ordered AlSb₀.₁₂₅As₀.₈₇₅ (space group F4̄3m), Si(Al) center, site 16e of an ordered alloy, neighbours 3×As and 1×Sb, ⟨d⟩ = 2.49 Å by r2SCAN meta-GGA => Q_Bader(Si), q = +1 0.96 e
ordered GeSe₀.₂₅S₀.₇₅ (space group P1̄), Si(Ge) center, alloy with ordered site occupancy, 2i crystallographic site with 3 adjacent sulfur atoms, 2.44 Å away on average by r²SCAN+rVV10 => Q_Bader(Si), q = +2 2.53 e, Q_Bader(Si), q = 0 1.33 e